DFT results

AuSeO3 (P-1), Cl on O's site, site 2i at 0.39 0.06 0.82, in equilibrium with the phases into which the crystal would decompose
functional: r2SCAN+rVV10 with HSE06 band edges
remark: further charges may be stable
formation energy with Fermi level in mid gap: 2.11 eV